Calculations on Ti2MoNi [P4/mmm, no. 123] with r²SCAN yield a formation energy per atom of -0.26 eV/atom.
Calculations on TiCu3Al4 [P4/mmm, no. 123] with HSE yield a formation energy per atom of -0.24 eV/atom.
Calculations on Cu3In2AlO6 [C2/m, no. 12] with LDA (remark: doubtful: it includes the strain energy of another functional's geometry) yield a formation energy per atom of -1.61 eV/atom.
Calculations on CoNi3Pd2 [P3m1, no. 156] with r²SCAN yield a formation energy per atom of 0.07 eV/atom.
With LDA, we obtain for MgPdInSn [P3m1, no. 156] a formation energy per atom of -0.36 eV/atom.
With LDA, we obtain for BaMgBO3F [P-6] a formation energy per atom of -3.43 eV/atom.
With HSE, we obtain for Au2CuPS4 [I-4, no. 82] (remark: doubtful: it includes the strain energy of another functional's geometry) a formation energy per atom of -0.12 eV/atom.
Calculations on Mn10PbSi [C2/m, no. 12] with r²SCAN yield a formation energy per atom of 0.10 eV/atom.
With GGA-PBEsol, we obtain for Ba3Pd3Zn3GaSi2 [Cm, no. 8] a formation energy per atom of -0.50 eV/atom.
Calculations on ScPt6In [P4/mmm, no. 123] with r²SCAN yield a formation energy per atom of -0.80 eV/atom.
With MACE-MPA-0+D3(BJ) (machine-learned potential), we obtain for MgSnO3 [Cmcm] a formation energy per atom of -2.21 eV/atom.
Calculations on AlSe [Fm-3m] with LDA yield a formation energy per atom of -0.49 eV/atom.
With AM05, we obtain for ordered Pt5Si0.5Ge0.5 [P-1, no. 2] (remark: doubtful: it includes the strain energy of another functional's geometry) a formation energy per atom of -0.20 eV/atom.
Calculations on V3S2 [I4/mmm, no. 139] with rVV10 yield a formation energy per atom of -0.76 eV/atom.
With r²SCAN, we obtain for MgIn2Se4 [P-42m, no. 111] a formation energy per atom of -0.92 eV/atom.
Calculations on TiCuZnAl [F-43m] with GGA-PBEsol yield a formation energy per atom of -0.22 eV/atom.
With r²SCAN, we obtain for Pb2HgZn3O6 [P3m1] a formation energy per atom of -1.07 eV/atom.
With r2SCAN+rVV10, we obtain for TaB2 [R-3m, no. 166] a formation energy per atom of -0.35 eV/atom. Experiment gives TaB2 (P6/mmm) a formation enthalpy of -209.2 kJ/mol (298 K).
With SevenNet-l3i5 (machine-learned potential), we obtain for Rb2AgZrOF5 [I4mm] a formation energy per atom of -2.77 eV/atom.
With GGA-PBEsol, we obtain for TiSnO4 [I-4m2, no. 119] a formation energy per atom of -2.36 eV/atom.
Calculations on Sc2AgC [R-3m, no. 166] with MACE-MPA-0 (machine-learned potential) yield a formation energy per atom of -0.43 eV/atom.
Calculations on ordered NbW0.5Mo0.5C2 [Cm, no. 8] with PET-OMat-S (machine-learned potential) yield a formation energy per atom of -0.19 eV/atom.
Calculations on Ta4SbC2As [P-6m2, no. 187] with SOGGA yield a formation energy per atom of -0.54 eV/atom.
With r²SCAN, we obtain for Ru4Al3Ge [Im-3m, no. 229] a formation energy per atom of -0.65 eV/atom.
With GGA-PBEsol, we obtain for ordered Sc0.4In0.6N [Imm2, no. 44] a formation energy per atom of -0.67 eV/atom.
Calculations on CsKRbIrH6 [F-43m, no. 216] with HSE yield a formation energy per atom of -0.41 eV/atom.
Calculations on Ag2SnSb [R3m] with LDA (remark: doubtful: it includes the strain energy of another functional's geometry) yield a formation energy per atom of 0.11 eV/atom.
Calculations on Ta2AgBr12 [P-1, no. 2] with HSE06+D3(BJ) yield a formation energy per atom of -1.01 eV/atom.
Calculations on Tl2InH3F6 [C2/m, no. 12] with GGA-PBEsol yield a formation energy per atom of -1.68 eV/atom.
Calculations on CrWN2 [Pmm2, no. 25] with r²SCAN yield a formation energy per atom of -0.33 eV/atom.
With SevenNet-0 (machine-learned potential), we obtain for MgY2ScP [P4/mmm] a formation energy per atom of -0.58 eV/atom.
Calculations on CsMgBeCl5 [P1, no. 1] with HSE yield a formation energy per atom of -1.88 eV/atom.